{"compound": "4H-silicon carbide", "space_group": "No. 186", "system": "Mg-on-Si substitution paired with a vanadium-on-Si substitution, 4H polytype, charge 0, spin 1/2, on the hexagonal site of Si and the quasi-cubic site of Si, about C1 symmetry, nucleus: V with 4 C at 1.82 to 1.94 Å, part of the defect, 4.98 Å from the atom with the most spin", "method": "DD-PBE0 on HSE06 geometries", "remark": "transition-metal guests' couplings missed their lab check", "A_iso(⁵¹V) [MHz]": 2.12, "⁵¹V anisotropic hyperfine coupling constant b (A∥ = A_iso + 2b) [MHz]": -0.67}